DFT results

[r2SCAN+rVV10//rev-vdW-DF2] CH2NC adsorbed on Ni-terminated δ-Ni2Si(100) (axes b < a < c) (remark: the same calculation in rev-vdW-DF2 missed its lab check): E_form (ref. CH4(g), NH3(g), H2(g)) = 3.60 eV
[r2SCAN+rVV10//rev-vdW-DF2] atomic O adsorbed on Rh(111) precovered with 4.0 CHC per nm², 1.01 nm² cell (remark: the same calculation in rev-vdW-DF2 missed its lab check on clean surfaces; the surface itself rearranges; the slab's lower magnetic state isn't used): energy of formation from H2O(g) and H2(g) = 0.50 eV, ΔΔE_ads vs. clean surface (positive = weaker binding) = 0.34 eV
[RPBE//rev-vdW-DF2] CH3C(O)2CHC(CH3)O_ads on ruthenium (0001) (remark: the same calculation in rev-vdW-DF2 missed its lab check): E_form (ref. CH4(g), H2O(g), H2(g)) = 7.04 eV
[HSE06 (relaxed in HSE06)] F_O in amorphous In-Ga-Zn-O (In:Ga:Zn = 3:1:2), O site, d(In–O) = 2.07, 2.13, 2.15 Å in the defect-free cell, E_F = E_CBM, chemical potentials from ½F2 and ½O2 (remark: a learned potential made the glass; not checked against measurements; one site in one model; the ion has left its site, so it's more like an interstitial near a neutral vacancy): E_f (q = -1) = 0.15 eV
[rev-vdW-DF2] CH3CH2CH2 adspecies on the Si-terminated (011) surface of IrSi (cell axes b < a < c) (remark: this method missed its lab check): energy of formation from CH4(g) and H2(g) = 0.92 eV
[rev-vdW-DF2] Rh(CH3CH(CH2)CH3)F adsorbed on Al/Rh-terminated RhAl(110) (remark: this method missed its lab check): formation energy (reference phases: Rh(s), CH4(g), HF(g), H2(g)) = 2.38 eV
[r2SCAN+rVV10//rev-vdW-DF2] CH2C(O)CHCCH adsorbed on the Al/Ir-terminated IrAl(110) surface (remark: the same calculation in rev-vdW-DF2 missed its lab check): E_form (ref. CH4(g), H2O(g), H2(g)) = 5.55 eV
[RPBE//rev-vdW-DF2] SiBr2CH3* on Si-terminated t-MoSi2(112) (remark: the same calculation in rev-vdW-DF2 missed its lab check; some starts fell apart, so it may be short-lived): formation energy relative to CH4(g), SiH4(g), HBr(g) and H2(g) = -1.65 eV
[rev-vdW-DF2] MoO(C2H5)F3_ads on molybdenum (110) (remark: this method missed its lab check; some starts fell apart, so it may be short-lived): ΔE_f (vs. Mo(s), CH4(g), HF(g), H2O(g), H2(g)) = -3.12 eV
[rev-vdW-DF2] CH2OH* on Si-terminated TaSi2(10-12) (remark: this method missed its lab check): E_form (ref. CH4(g), H2O(g), H2(g)) = 0.62 eV
[RPBE//rev-vdW-DF2] cyclo-C(CF3)CHC(CF3)OSiHO adsorption structure on Cu(111) (remark: the same calculation in rev-vdW-DF2 missed its lab check): formation energy with gas-phase HF, CH4, H2O, SiH4 and H2 molecules as reference = 11.42 eV
[RPBE//rev-vdW-DF2] adsorbed SiH3 on Ir(111) with preadsorbed Si at 7.8 atoms/nm², slab area 1.03 × 10⁻¹⁴ cm² per cell (remark: the same calculation in rev-vdW-DF2 missed its lab check on clean surfaces): energy of formation from SiH4(g) and H2(g) = -0.45 eV
[HSE06+D3(BJ)] interstitial H near the interface of amorphous HfO2 on monolayer WSe2, 0.3 Å into the monolayer WSe2 from interface 1, bonded to 1 O at charge +1, bonded to 1 Hf at charge -1, Fermi level at the VBM of monolayer WSe2, against H2 molecules (remark: one site in one model; not checked against measurements): E_f (q = 0) = 1.74 eV
[rev-vdW-DF2] Cp adsorbed on Ni/Si-terminated NiSi(010) (axes b < a < c) (remark: this method missed its lab check): energy of formation from CH4(g) and H2(g) = 4.19 eV
[HISS] F_O in amorphous In-Ga-Zn-O (In:Ga:Zn = 1:3:6), O site, d(O–Ga) = 1.82, 1.83 Å and d(O–Zn) = 1.98 Å in the pristine structure, E_F = E_CBM, chemical potentials from ½F2 and ½O2 (remark: a learned potential made the glass; not checked against measurements; one site in one model): E_f (q = +1) = 0.42 eV
[r2SCAN] interstitial fluorine in amorphous Ga2O3, site where it relaxes to a fluoride ion in charge state -1, F coordinated to two Ga atoms at 1.95 and 2.00 Å, E_F at the CBM, relative to ½F2 (remark: a learned potential made the glass; not checked against measurements; one site in one model; includes a lasting rearrangement of the glass): E_f (q = -1) = -3.48 eV
[optB88-vdW//rev-vdW-DF2] Si-terminated C49-TiSi2(021) slab (cell edges a < c < b) with adsorbed SiCl2CH3 (remark: the same calculation in rev-vdW-DF2 missed its lab check): formation energy relative to CH4(g), SiH4(g), HCl(g) and H2(g) = -2.44 eV
[HSE06 (relaxed in HSE06)] N-doped amorphous Ga-Zn-O (one N_O, Ga:Zn = 5:1), O site, d(Ga–O) = 1.82, 1.84, 1.95 Å in the defect-free cell, E_F = E_CBM, chemical potentials from ½N2 and ½O2 (remark: a learned potential made the glass; not checked against measurements, and a related check on crystals missed; one site in one model; may include the glass's own relaxation; includes a lasting rearrangement of the glass): E_f (q = +1) = 4.94 eV
[optB88-vdW//rev-vdW-DF2] Sc(acac)2 adsorbed on Sc/Si-terminated ScSi(010) (axes c < a < b), acac: acetylacetonate (remark: the same calculation in rev-vdW-DF2 missed its lab check; the program warned about an electronic state): formation energy (reference phases: Sc(s), CH4(g), H2O(g), H2(g)) = 0.93 eV
[RPBE//rev-vdW-DF2] AlH(N(CH3)3) on Ni(111) (remark: the same calculation in rev-vdW-DF2 missed its lab check; some starts fell apart, so it may be short-lived): formation energy (reference phases: Al(s), CH4(g), NH3(g), H2(g)) = 1.95 eV
[optB88-vdW//rev-vdW-DF2] Ti(NH2)F adsorbed on the N/Ti-terminated TiN(100) surface (remark: the same calculation in rev-vdW-DF2 missed its lab check): formation energy (reference phases: Ti(s), HF(g), NH3(g), H2(g)) = -3.08 eV
[r2SCAN] N on O's site in amorphous In-Ga-Zn oxide (In:Ga:Zn = 10:1:1), at an O site originally bonded to In at 2.08 Å, Zn at 2.09 Å, In at 2.11 Å, In at 2.52 Å, Fermi level at the conduction band minimum, against ½N2 and ½O2 (remark: a learned potential made the glass; not checked against measurements, and a related check on crystals missed; a single hole may be bound too weakly; one site in one model; may include the glass's own relaxation): E_f (q = 0) = 4.75 eV
[r2SCAN] self-trapped-hole peroxide center with net charge +2 in amorphous In-Zn mixed oxide ([In]:[Zn] = 1:3), on atoms within a few Å of an O site at the top of the valence band, originally bonded to Zn at 1.90 Å, Zn at 1.92 Å, Zn at 2.01 Å, Zn at 2.06 Å, Fermi level at the conduction band minimum, against the perfect film (remark: a learned potential made the glass; not checked against measurements, and a related check on crystals missed; one site in one model; the holes would rather be in the valence band): E_f (q = +2) = 2.66 eV
[RPBE//rev-vdW-DF2] CH3C(CH)NCCH adsorbed on the Co/Si-terminated CoSi(100) surface (remark: the same calculation in rev-vdW-DF2 missed its lab check): E_form (ref. CH4(g), NH3(g), H2(g)) = 7.59 eV
[r2SCAN] carbon interstitial (C_i) in the vicinity of the SiO2–4H-SiC(1-100) interface, 5.7 Å into the amorphous SiO2 from interface 1, bonded to 1 O + 1 Si at charge +2, bonded to 1 O + 2 Si at charge -2, Fermi level at the VBM of 4H-SiC, against graphite (remark: one site in one model; includes a wider rearrangement of the stack; not checked against measurements): E_f (q = +2) = 4.11 eV, E_f (q = 0) = 4.08 eV, E_f (q = -1) = 7.01 eV
[r2SCAN] interstitial N2 in amorphous In-Zn-O (In:Zn = 1:2), at a site next to a void, relaxing in charge state 0 to molecular N2 with one N not bonded to any metal and the other bonded to In at 2.45 Å, Fermi level at the CBM, relative to N2 gas (remark: a learned potential made the glass; not checked against measurements; without dispersion; one site in one model): E_f (q = 0) = 1.26 eV
[HSE06 (relaxed in HSE06)] Cl_O in amorphous In-Ga-Zn-O (In:Ga:Zn = 4:2:3), O site, d(In–O) = 2.07, 2.10, 2.17 Å in the defect-free cell, E_F = E_CBM, chemical potentials from ½Cl2 and ½O2 (remark: a learned potential made the glass; not checked against measurements; one site in one model): E_f (q = +1) = 1.15 eV
[DD-PBE0] interstitial fluorine in amorphous indium gallium zinc oxide (In:Ga:Zn = 1:2:1), site occupied as fluoride at defect charge -1, F lying 2.10 Å from one Ga and 2.23 and 2.26 Å from two In cations, electron chemical potential at the CBM, ½F2 reference state (remark: a learned potential made the glass; not checked against measurements; one site in one model): E_f (q = -1) = -3.59 eV
[rev-vdW-DF2] atomic H adsorbed on Al-terminated θ-CuAl2(001) precovered with 4.1 CH3 per nm², 1.46 nm² cell (remark: this method missed its lab check on clean surfaces; the surface itself rearranges): formation energy relative to H2(g) = -0.18 eV, ΔΔE_ads vs. clean surface (positive = weaker binding) = -0.09 eV
[rev-vdW-DF2] Pt(CH2) adspecies on the Si-terminated (011) surface of PtSi (cell axes b < a < c) (remark: this method missed its lab check): formation energy with Pt(s), CH4(g) and H2(g) as reference states = 1.16 eV
[DD-PBE0] N_O in amorphous In-Ga-Zn-O (In:Ga:Zn = 2:1:3), O site, d(O–Zn) = 1.88, 1.92 Å and d(O–In) = 2.04 Å in the pristine structure, E_F = E_CBM, chemical potentials from ½N2 and ½O2 (remark: a learned potential made the glass; not checked against measurements, and a related check on crystals missed; one site in one model; includes a lasting rearrangement of the glass): E_f (q = +1) = 4.67 eV
[r2SCAN] interstitial-type O defect near the boundary of non-crystalline Al2O3 on non-crystalline InGaZnO4, 2.3 Å into the amorphous Al2O3 from interface 1, bonded to 1 Al + 1 In + 1 O at charge +1, bonded to 2 Al + 1 In at charge -2, Fermi level at the VBM of amorphous InGaZnO4, against O2 molecules (remark: one site in one model; includes a wider rearrangement of the stack; not converged with the cell's size; not checked against measurements): E_f (q = 0) = 0.79 eV, E_f (q = -2) = 2.23 eV